| crystal | space group | method | result |
|---|---|---|---|
| NiVO4 | C2/c | PBEsol | shear modulus (VRH average) 48.89 GPa; Hill-averaged Young's modulus 125.2 GPa; maximum atom-resolved spin moment 0.727 Bohr magnetons; ν (Hill average) 0.281; polycrystalline P-wave velocity 6.039 km s⁻¹; polycrystalline transverse sound velocity 3.335 km s⁻¹ |
| ZnIn$_{2}$SnP$_{4}$ | I$\bar{4}$2m | HSE06 | calculated widest DOS gap near the Fermi level E$_{F}$ 1.512 eV; calculated E$_{gap}$ (HOMO-LUMO) 1.512 eV |